Simulation summary

r²SCAN+rVV10 gives K2CeYSe4 [P2/m] a shear modulus of 24.9 GPa, an E of 61.7 GPa, a ν of 0.24, a mass density of 4.33 g/cm³, an incompressibility K of 39.0 GPa and an A^U of 0.64.